Calculated properties

Calculations on the recoil ejection of Si from the surface of Si(100)-(2×1) with one OH and one H on each dimer, all OH on the same side of the dimer row (kick along the outward normal to the Si atom, which has 4 Si-Si bonds to the surface and lies 3.26 Å below the highest atom, 1.18 nm² cell at 0 K, one trajectory after a recoil of 14.11 eV) with r2SCAN molecular dynamics yield a gain in potential energy (at 5.57 fs) of 1.60 eV, a gain in potential energy (at 11.74 fs) of 4.32 eV, a gain in potential energy (at 17.58 fs) of 5.61 eV, a gain in potential energy (at 25.47 fs) of 6.82 eV, a gain in potential energy (at 34.33 fs) of 7.47 eV and a gain in potential energy (at 44.18 fs) of 7.57 eV.
With r2SCAN molecular dynamics, we obtain for one impact of a neutral 25 eV Ar atom on bare MgO(100) surface (incident along the normal, aimed at a point 0.1 Å from the middle of the widest gap between the top atoms, on a line that passes 1.40 Å from O at the top and 1.45 Å from Mg at the top, slab at 0 K, depths below the host's highest atom, negative above it) (remark: the total energy wasn't well conserved; one trajectory, not a mean) a gain in potential energy (at 1.2 fs) of -0.05 eV, a gain in potential energy (at 7.1 fs) of -0.04 eV, a gain in potential energy (at 13 fs) of 0.23 eV, a gain in potential energy (at 19 fs) of 1.95 eV, a gain in potential energy (at 25.5 fs) of 8.34 eV and a gain in potential energy (at 28.6 fs) of 11.63 eV.
With r2SCAN molecular dynamics, we obtain for one impact of a neutral 25 eV Ar atom on Ge(100)-(2×1) with Cl-saturated dimers (1 Cl on each dimer Ge) (incident along the normal, on a line that passes 0.90 Å from Cl 2.0 Å above the top and 0.65 Å from Ge at the top, slab at 0 K, depths below the host's highest atom, negative above it) (remark: one trajectory, not a mean) a gain in potential energy (at 37.5 fs) of 2.66 eV, a gain in potential energy (at 48.2 fs) of 2.02 eV, a gain in potential energy (at 70.5 fs) of 7.28 eV, a gain in potential energy (at 116.8 fs) of 10.30 eV, a gain in potential energy (at 137.2 fs) of 10.64 eV and a gain in potential energy (at 179.8 fs) of 14.02 eV.
Calculations on the recoil ejection of Cl from the surface of aminated monoclinic HfO2(001), with 3.8 bridging NH2 and 3.8 bridging OH per nm², then modified (added HCl: 0.9 per nm²) (kick along the outward normal to the Cl atom, which has 1 Cl-Hf bond to the surface and lies 0.25 Å below the highest atom, 1.06 nm² cell at 0 K, one trajectory after a recoil of 6.103 eV) with r2SCAN molecular dynamics yield a gain in potential energy (at 8.8 fs) of 0.41 eV, a gain in potential energy (at 19.3 fs) of 1.11 eV, a gain in potential energy (at 28.3 fs) of 1.61 eV, a gain in potential energy (at 38.8 fs) of 2.07 eV and a gain in potential energy (at 50.8 fs) of 2.48 eV.
With r2SCAN molecular dynamics, we obtain for the recoil ejection of AlF2 from the surface of OH-bearing amorphous Al2O3 in reconstructed form, with HF added at 1.8 per nm² (kick along the outward normal to the group AlF2 as a whole, which has 2 Al-O bonds to the surface and whose Al lies 1.68 Å below the highest atom, 1.11 nm² cell at 0 K, one trajectory after a recoil of 18.77 eV) (remark: may be off, as the trajectory didn't conserve energy well; a learned potential made the glass) a gain in potential energy (at 62.96 fs) of 10.62 eV, a gain in potential energy (at 76.46 fs) of 11.36 eV, a gain in potential energy (at 94.43 fs) of 11.90 eV, a gain in potential energy (at 141.91 fs) of 10.54 eV and a gain in potential energy (at 256.81 fs) of 11.64 eV.
Calculations on the recoil ejection of H from the surface of (0001)-oriented beta-Si3N4 with 6.0 OH plus 6.0 NH per nm² of surface (kick along the outward normal to the H atom, which has 1 H-N bond to the surface and lies 0.69 Å below the highest atom, 1.50 nm² cell at 0 K, one trajectory after a recoil of 5.403 eV) with r2SCAN molecular dynamics yield a gain in potential energy (at 1.77 fs) of 1.64 eV, a gain in potential energy (at 4.14 fs) of 3.74 eV, a gain in potential energy (at 8.88 fs) of 4.80 eV, a gain in potential energy (at 15.84 fs) of 4.89 eV, a gain in potential energy (at 24.07 fs) of 4.87 eV and a gain in potential energy (at 31.26 fs) of 4.91 eV.
With r2SCAN molecular dynamics, we obtain for the recoil ejection of N from the surface of bare cubic TaN(100) (kick 50° from the outward normal at a random open azimuth to the N atom, which has 5 N-Ta bonds to the surface and is outermost, 0.77 nm² cell at 0 K, one trajectory after a recoil of 11.22 eV) a gain in potential energy (at 74.46 fs) of 7.87 eV.
With r2SCAN molecular dynamics, we obtain for the recoil ejection of O from the surface of fluorinated bixbyite In2O3(111) with 3.4 bridging F per nm² (kick along the outward normal to the O atom, which has 3 O-In bonds to the surface and lies 0.63 Å below the highest atom, 1.78 nm² cell at 0 K, one trajectory after a recoil of 6.958 eV) a gain in potential energy (at 5.99 fs) of 0.87 eV, a gain in potential energy (at 12.8 fs) of 2.97 eV, a gain in potential energy (at 20.12 fs) of 4.60 eV, a gain in potential energy (at 31.84 fs) of 5.37 eV, a gain in potential energy (at 46.86 fs) of 5.92 eV and a gain in potential energy (at 67.73 fs) of 6.12 eV.
Calculations on one impact of a neutral 25 eV Ar atom on low-quartz SiO2(0001) with 5.6 HCl per nm² in addition to 9.7 geminal silanols per nm² (incident along the normal, on a line that passes 1.41 Å from Cl 2.6 Å above the top and 1.92 Å from H 2.7 Å above the top, slab at 0 K, depths below the host's highest atom, negative above it) with r2SCAN molecular dynamics (remark: the total energy wasn't well conserved; one trajectory, not a mean) yield a gain in potential energy (at 508.1 fs) of 4.47 eV.
Calculations on the recoil ejection of ZnF from the surface of amorphous InGaZnO4 after 7.7 per nm² O-to-2 F replacements on the bare surface (kick along the outward normal to the group ZnF as a whole with ligands that it shared with its neighbours, which has 1 Zn-O, 3 Zn-F and 1 F-Ga bonds to the surface and whose Zn lies 1.01 Å below the highest atom, 1.16 nm² cell at 0 K, one trajectory after a recoil of 7.113 eV) with r2SCAN molecular dynamics (remark: may be off, as the trajectory didn't conserve energy well; a learned potential made the glass) yield a gain in potential energy (at 147.83 fs) of 4.08 eV, a gain in potential energy (at 188.89 fs) of 5.12 eV and a gain in potential energy (at 227.89 fs) of 5.09 eV.
With r2SCAN molecular dynamics, we obtain for one impact of a neutral 35 eV Ar atom on Si0.5Ge0.5(100)-(2×1), with one Cl on each dimer atom (incident along the normal, aimed at a point 0.1 Å from the middle of the widest gap between the top atoms, on a line that passes 1.85 Å from Ge 1.2 Å below the top and 0.23 Å from Ge 2.5 Å below the top, slab at 0 K, depths below the host's highest atom, negative above it) (remark: one trajectory, not a mean) a gain in potential energy (at 234.2 fs) of 12.51 eV, a gain in potential energy (at 276.2 fs) of 10.94 eV and a gain in potential energy (at 360.2 fs) of 10.05 eV.
Calculations on the recoil ejection of S from the surface of GaAs(100)-(2×2), ending in As-S pairs (kick along the outward normal to the S atom, which has 2 S-Ga and 1 S-As bonds to the surface and lies 0.35 Å below the highest atom, 1.28 nm² cell at 0 K, one trajectory after a recoil of 7.263 eV) with r2SCAN molecular dynamics yield a gain in potential energy (at 8.2 fs) of 0.59 eV, a gain in potential energy (at 17.11 fs) of 1.99 eV, a gain in potential energy (at 25.59 fs) of 3.34 eV, a gain in potential energy (at 37.97 fs) of 4.70 eV, a gain in potential energy (at 53.56 fs) of 5.32 eV and a gain in potential energy (at 71.24 fs) of 5.53 eV.